| compound | case | method | remark | result |
|---|---|---|---|---|
| regular carbon-carbon bond close to the polar-face 4H-SiC/SiO2 interface in model 4 | 1.1 Å into the 4H-SiC from interface 1, the Si face, (0001), of 4H-SiC against SiO2, total charge +1, reaction: among the atoms of C-H-C, a step that breaks C-H and forms C-C and O-H | DFT (r2SCAN) | one path at one site in one model; a more direct path may be much lower; the products have a lower arrangement; not checked against measurements | activation energy of the reverse reaction 1.32 eV |
| SiO2 on Si(110) | Si dangling bond (backed by three Si, a centre of the Pb family) near the interface, 0.7 Å into the Si from interface 2, total charge 0, reaction: Si• + HF → Si-F + H | LC-ωPBE | one path at one site in one model; the released atom ends up bonded, not free; an end point may not be fully relaxed; more than one step, with one saddle converged; not checked against measurements | activation energy of the reverse reaction 1.14 eV |
| SiO2 on Si0.75Ge0.25(001) strained to the silicon lattice | Si dangling bond (backed by two Si and one Ge, a centre of the Pb family) near the interface, 0.9 Å into the Si0.75Ge0.25 from interface 1, total charge +1, reaction: Si-H → bare Si + H in a nearby bond | hybrid DFT (HSE06) | one path at one site in one model; more than one step, with one saddle converged; the products have a lower arrangement; this method missed its lab check | activation energy of the reverse reaction 0.68 eV |
| a-SiO2 with 4.1 F atoms/nm² | etch step (*O)SiF3 + ClF3(g) → *OClF2 + SiF4(g) (ClF3 breaking the last Si-O back bond; once the site has reacted with 1 HF), at the Si that starts bonded to F at 1.56, F at 1.57, F at 1.57 and O at 1.61 Å, whose 1.61 Å bond breaks, 1.45 nm² cell | RPBE//r2SCAN+rVV10 | r2SCAN+rVV10 missed its lab check on barriers; a lower path may exist; one patch of a glass that a learned potential made; one site of one small amorphous model; other bonds change too; the surface is metastable, as it has a lower form | backward activation energy E_a,b (adsorbed products as reference) 0.88 eV |
| (2×1)-reconstructed Si0.5Ge0.5(100) surface with each dimer atom terminated by one chlorine atom | etch step (*Ge)SiCl3 → *GeCl + SiCl2(g) (SiCl2 leaving; once the site has reacted with 2 Cl2), at the Si that starts bonded to Cl at 2.07, Cl at 2.07, Cl at 2.08, Cl at 2.69 and Ge at 2.55 Å, whose 2.07 Å bond breaks, whose 2.55 Å bond breaks, 1.22 nm² cell | rev-vdW-DF2//r2SCAN+rVV10 | r2SCAN+rVV10 missed its lab check on barriers; includes the strain of a crowded layer; may include the relief of strain in an etched pit; one random arrangement of the alloy; other bonds change too | backward activation energy E_a,b (adsorbed products as reference) 0.31 eV |
| an O vacancy near the interface of HfO2/SiO2 on Si(001) | 0.1 Å into the amorphous HfO2 from interface 2, the first interface of SiO2 with HfO2, total charge +1, reaction: H in the O vacancy → the vacancy + H on a nearby anion | hybrid DFT (HSE06) | one path at one site in one model; the products have a lower arrangement; not checked against measurements | activation energy of the reverse reaction 0.56 eV; ΔE_rxn 1.31 eV |
| GaN(10-10), with one OH on each top Ga and one H on each top N | etch step *Ga + *OH + HBr(g) → *Ga-Br + H2O(g) (HBr turning OH into H2O), 0.99 nm² cell | rev-vdW-DF2//r2SCAN+rVV10 | not checked against measurements; a higher saddle may lie on the way; the saddle covers only a later part of the step; the saddle covers only part of the step | backward activation energy E_a,b (adsorbed products as reference) 0.65 eV |
| (0001)-oriented β-Si3N4 covered by NH2 and NH species at respective areal densities of 6.0 and 6.0 per nm² | etch step (*N)2(*NH)SiCl + H2O(g) → (*N)2SiCl(OH)···*NH2 (H2O adding across the Si-N back bond (to *NH)), 1.50 nm² cell | RPBE//r2SCAN+rVV10 | r2SCAN+rVV10 missed its lab check on barriers; other bonds change too; the product isn't quite the equation's | activation energy of the reverse reaction 2.57 eV |
| regular network Zn-O bond near the interface of a-InGa3Zn2O8 with an a-HfO2 overlayer | 0.3 Å into the amorphous HfO2 from interface 1, total charge 0, reaction: Zn-O + H2 → Zn-H + H-O | DFT (r2SCAN) | one path at one site in one model; the bonds that change differ from those named; the end differs between HSE06 and r2SCAN; not checked against measurements | activation energy of the reverse reaction 0.18 eV; ΔE_rxn -0.12 eV |
| clean Si(001)-(2×1) terraces separated by rebonded SB steps | reaction Ge2H6(g) → Ge2H5* + H* (dissociative adsorption) at two neighbouring rebonded atoms at a step's foot (bare Si and bare Si), 4.73 nm² cell | rev-vdW-DF2//r2SCAN+rVV10 | r2SCAN+rVV10 missed its lab check on barriers; a structure isn't fully relaxed; its electronic state is in doubt; the steps were kept buckled, though a level form with spins is lower in some methods | reverse reaction barrier 1.86 eV |
| oxygen vacancy near the a-SiO2/a-InGaZnO4 interface | 1.3 Å into the amorphous InGaZnO4 from interface 1, total charge +1, reaction: H in the O vacancy → the vacancy + H on a nearby anion | HISS | one path at one site in one model; the products have a lower arrangement; not checked against measurements | activation energy of the reverse reaction 0.73 eV; ΔE_rxn 1.08 eV |
| oxygen vacancy near the a-Al2O3/a-InGaZnO4 interface | 1.6 Å into the amorphous InGaZnO4 from interface 2, total charge +2, reaction: H in the O vacancy + H on a nearby anion → the vacancy + H2 | DFT (r2SCAN) | one path at one site in one model; an end point may not be fully relaxed; the products have a lower arrangement; not checked against measurements | activation energy of the reverse reaction 0.08 eV |